{"formula": "PdPbI6", "sg": "R-3m", "xc": "LDA", "remark": "doubtful: it includes the strain energy of another functional's geometry", "ΔE_f [eV per atom]": -0.64}